Calculated properties

Compound & Space group & System & Method & Surface formation energy [J/m^2] \\
\hline
Ba2ThC6 & Cmmm & (021) surface & r2SCAN+rVV10 & 0.6 \\
LiMgPdSn & No. 216 & (110)-oriented surface & r2SCAN+rVV10 & 1.1 \\